Computed values

Calculations on an O atom (bonded to 3 Ga; 2.32 Å from the defect) at an O vacancy (charge +2; the missing O was bonded to 4 Ga; nearest metals Ga at 2.0 Å, Ga at 2.1 Å, Ga at 2.3 Å, Ga at 2.4 Å and Ga at 3.6 Å) in amorphous Ga-Zn oxide (Ga:Zn = 5:1) with r²SCAN (remark: such values missed their lab check; a learned potential made the glass) yield a ¹⁷O C_Q of 6.59 MHz and a η (EFG) of 0.38. With LAK on r2SCAN geometries, we obtain for an O atom (bonded to 1 Ga and 2 Zn; to 1 In, 1 Ga and 2 Zn without the defect; 2.77 Å from the defect) at interstitial H (charge -1; as a hydroxyl; nearest metals Ga at 2.3 Å, Zn at 2.4 Å, In at 2.9 Å, Zn at 3.1 Å and In at 3.3 Å) in amorphous multicomponent oxide with In, Ga and Zn cations in a mole ratio of 2:1:2 (remark: such values missed their lab check; a learned potential made the glass; the structure isn't a minimum in HSE06; metals trap two of the electrons, and in HSE06 such forms are almost never as stable as charge +1; includes a lasting rearrangement of the glass) a ¹⁷O C_Q of 4.72 MHz. With HSE06 on r2SCAN geometries, we obtain for an O atom (bonded to 1 In and 2 Ga at 1.84 to 2.17 Å) in amorphous oxide of In and Ga in the atomic ratio 3:1 (melt-quench model no. 7, without defects) (remark: such values missed their lab check; a learned potential made the glass) a ¹⁷O C_Q of 6.01 MHz. With r²SCAN, we obtain for an O atom (bonded to 1 In, 1 Ga and 2 Zn; 2.84 Å from the defect) at an O vacancy with one H 2.6 Å away (charge -1; as H on metal; the missing O was bonded to 2 In and 1 Zn; the metals nearest to the vacant site are In at 1.5 Å, In at 1.9 Å, Zn at 3.3 Å, Zn at 3.4 Å and Zn at 3.5 Å) in reduced-density amorphous InGaZnO4 (ρ = 5.53 g cm⁻³) (remark: such values missed their lab check; a learned potential made the glass; the structure isn't a minimum in HSE06; metals trap two of the electrons, and in HSE06 such forms are almost never as stable as charge +1; the sign means little, as η is near 1) a ¹⁷O C_Q of -2.20 MHz and a η (EFG) of 0.95. With LAK on r2SCAN geometries, we obtain for an O atom (bonded to 1 Ga and 3 Zn; 3.65 Å from the defect) at interstitial H (charge +1; as a hydroxyl; nearest metals Zn at 2.4 Å, Zn at 2.6 Å, Zn at 3.1 Å, Ga at 3.1 Å and Zn at 3.1 Å) in amorphous oxide of Ga and Zn in the atomic ratio 1:5 (remark: such values missed their lab check; a learned potential made the glass) a ¹⁷O C_Q of 1.73 MHz. With HSE06 on r2SCAN geometries, we obtain for an O atom (bonded to 2 Ga and 1 Zn; 3.19 Å from the defect) at an O vacancy (charge +2; the missing O was bonded to 4 Zn; nearest metals Zn at 2.2 Å, Zn at 2.5 Å, Zn at 2.6 Å, Ga at 3.3 Å and Ga at 3.6 Å) in amorphous In-Ga-Zn oxide (In:Ga:Zn = 1:1:2) (remark: such values missed their lab check; a learned potential made the glass) a ¹⁷O C_Q of 6.32 MHz. With r²SCAN, we obtain for an O atom (bonded to 4 Zn; 3.48 Å from the defect) at interstitial H (charge +1; as a hydroxyl; nearest metals Zn at 2.4 Å, Zn at 2.5 Å, Zn at 2.6 Å, Ga at 2.9 Å and Zn at 3.2 Å) in amorphous multicomponent oxide with In, Ga and Zn cations in a mole ratio of 2:1:3 (remark: such values missed their lab check; a learned potential made the glass; includes a lasting rearrangement of the glass) a ¹⁷O C_Q of 2.62 MHz and a η (EFG) of 0.38. Calculations on an O atom (bonded to 2 Ga and 1 Zn; 2.71 Å from the defect) at interstitial H (charge -1; as a hydroxyl; nearest metals Ga at 2.4 Å, Ga at 2.6 Å, Ga at 2.8 Å, Ga at 2.9 Å and Ga at 3.1 Å) in amorphous Ga-Zn oxide (Ga:Zn = 2:1) with r²SCAN (remark: such values missed their lab check; a learned potential made the glass; metals trap two of the electrons) yield a ¹⁷O C_Q of 5.21 MHz and a η (EFG) of 0.68. Calculations on an O atom (bonded to 1 In and 3 Zn at 1.94 to 2.10 Å) in amorphous oxide of In and Zn in the atomic ratio 1:2 (melt-quench model no. 6, without defects) with HSE06 on r2SCAN geometries (remark: such values missed their lab check; a learned potential made the glass) yield a ¹⁷O C_Q of -1.73 MHz. Calculations on an O atom (bonded to 4 In; 2.48 Å from the defect) at an O vacancy (charge +2; the missing O was bonded to 4 In; nearest metals In at 2.2 Å, In at 2.4 Å, In at 2.5 Å, In at 2.5 Å and In at 3.0 Å) in amorphous multicomponent oxide with In, Ga and Zn cations in a mole ratio of 3:2:1 with r²SCAN (remark: such values missed their lab check; a learned potential made the glass) yield a ¹⁷O C_Q of -3.07 MHz and a η (EFG) of 0.54. With r²SCAN, we obtain for an O atom (bonded to 2 Ga and 2 Zn at 1.92 to 2.14 Å) (the lower in coupling of 2 such) in amorphous oxide of Ga and Zn in the atomic ratio 1:1 (melt-quench model no. 4, without defects) (remark: such values missed their lab check; a learned potential made the glass) a ¹⁷O C_Q of 1.63 MHz and a η (EFG) of 0.72. With HSE06 on r2SCAN geometries, we obtain for an O atom (bonded to 3 Ga and 1 Zn at 1.88 to 2.14 Å) in amorphous oxide of Ga and Zn in the atomic ratio 1:2 (melt-quench model no. 6, without defects) (remark: such values missed their lab check; a learned potential made the glass; the sign means little, as η is near 1) a ¹⁷O C_Q of -2.65 MHz. Calculations on an O atom (bonded to 1 In, 1 Ga and 2 Zn; 1.91 Å from the defect) at interstitial H (charge +1; as a hydroxyl; nearest metals Zn at 2.4 Å, Zn at 2.4 Å, Zn at 2.5 Å, Zn at 2.7 Å and In at 2.7 Å) in amorphous multicomponent oxide with In, Ga and Zn cations in a mole ratio of 1:1:4 with HSE06 on r2SCAN geometries (remark: such values missed their lab check; a learned potential made the glass) yield a ¹⁷O C_Q of 2.48 MHz. With HSE06 on r2SCAN geometries, we obtain for an O atom (bonded to 2 In and 2 Ga; 3.80 Å from the defect) at interstitial H (charge -1; as H on metal; nearest metals Zn at 1.7 Å, In at 1.8 Å, Zn at 2.8 Å, Ga at 3.1 Å and In at 3.2 Å) in amorphous multicomponent oxide with In, Ga and Zn cations in a mole ratio of 3:1:1 (remark: such values missed their lab check; a learned potential made the glass; usually not the lowest form at this charge) a ¹⁷O C_Q of 4.67 MHz. Calculations on an O atom (bonded to 3 In and 1 Ga; 3.48 Å from the defect) at interstitial H (charge +1; as a hydroxyl; nearest metals In at 2.5 Å, In at 2.7 Å, Ga at 2.7 Å, In at 2.7 Å and In at 2.9 Å) in amorphous In-Ga oxide (In:Ga = 2:1) with r²SCAN (remark: such values missed their lab check; a learned potential made the glass) yield a ¹⁷O C_Q of 2.49 MHz and a η (EFG) of 0.53. With r²SCAN, we obtain for an O atom (bonded to 1 In, 1 Ga and 1 Zn; 3.83 Å from the defect) at an O vacancy holding one H (charge +1; as H on metal; the missing O was bonded to 1 In, 1 Ga and 2 Zn; nearest metals Zn at 1.9 Å, Zn at 2.0 Å, Ga at 2.4 Å, In at 2.4 Å and Zn at 2.9 Å) in amorphous multicomponent oxide with In, Ga and Zn cations in a mole ratio of 1:3:6 (remark: such values missed their lab check; a learned potential made the glass) a ¹⁷O C_Q of 5.38 MHz and a η (EFG) of 0.33. With LAK on r2SCAN geometries, we obtain for an O atom (bonded to 3 Ga; 3.24 Å from the defect) at an O vacancy holding two H (charge 0; as two H on metals; the missing O was bonded to 3 Ga; nearest metals Ga at 1.9 Å, Ga at 2.2 Å, Ga at 2.6 Å, Ga at 2.7 Å and Ga at 2.9 Å) in Ga2O3 in the amorphous phase (remark: such values missed their lab check; a learned potential made the glass) a ¹⁷O C_Q of 5.52 MHz. With HSE06 on r2SCAN geometries, we obtain for an O atom (bonded to 2 In and 2 Ga at 1.89 to 2.28 Å) in amorphous oxide of In and Ga in the atomic ratio 1:1 (melt-quench model no. 8, without defects) (remark: such values missed their lab check; a learned potential made the glass) a ¹⁷O C_Q of -2.84 MHz. With r²SCAN, we obtain for an O atom (bonded to 3 In at 2.07 to 2.20 Å) in amorphous oxide of In and Zn in the atomic ratio 5:1 (melt-quench model no. 7, without defects) (remark: such values missed their lab check; a learned potential made the glass; the sign means little, as η is near 1) a ¹⁷O C_Q of 3.28 MHz and a η (EFG) of 0.95. Calculations on an O atom (bonded to 2 In and 1 Zn at 1.91 to 2.19 Å) in amorphous multicomponent oxide with In, Ga and Zn cations in a mole ratio of 1:4:1 (melt-quench model no. 4, without defects) with HSE06 on r2SCAN geometries (remark: such values missed their lab check; a learned potential made the glass) yield a ¹⁷O C_Q of 5.77 MHz. Calculations on an O atom (bonded to 2 In and 2 Zn; 2.92 Å from the defect) at an O vacancy (charge +2; the missing O was bonded to 4 In; nearest metals In at 2.4 Å, In at 2.4 Å, In at 2.7 Å, In at 2.9 Å and Zn at 3.6 Å) in amorphous oxide of In and Zn in the atomic ratio 2:1 with HSE06 on r2SCAN geometries (remark: such values missed their lab check; a learned potential made the glass) yield a ¹⁷O C_Q of 4.32 MHz. Calculations on an O atom (bonded to 1 In and 2 Ga; 2.77 Å from the defect) at an O vacancy holding one H (charge -1; as H on metal; the missing O was bonded to 3 Ga; nearest metals Ga at 1.8 Å, Ga at 1.8 Å, Ga at 2.6 Å, Ga at 3.4 Å and Ga at 3.5 Å) in amorphous oxide of In and Ga in the atomic ratio 1:5 with LAK on r2SCAN geometries (remark: such values missed their lab check; a learned potential made the glass; metals trap two of the electrons, and in HSE06 such forms are almost never as stable as charge +1; includes a lasting rearrangement of the glass) yield a ¹⁷O C_Q of -3.19 MHz. With HSE06 on r2SCAN geometries, we obtain for an O atom (bonded to 1 Ga and 3 Zn at 1.88 to 2.11 Å) in amorphous multicomponent oxide with In, Ga and Zn cations in a mole ratio of 1:2:1 (melt-quench model no. 6, without defects) (remark: such values missed their lab check; a learned potential made the glass) a ¹⁷O C_Q of 5.01 MHz. Calculations on an O atom (bonded to 4 In; 2.93 Å from the defect) at an O vacancy holding one H (charge +1; as H on metal; the missing O was bonded to 2 In and 1 Ga; nearest metals In at 1.8 Å, In at 2.2 Å, Ga at 2.8 Å, In at 3.2 Å and In at 3.6 Å) in amorphous multicomponent oxide with In, Ga and Zn cations in a mole ratio of 10:1:1 with LAK on r2SCAN geometries (remark: such values missed their lab check; a learned potential made the glass) yield a ¹⁷O C_Q of -1.71 MHz.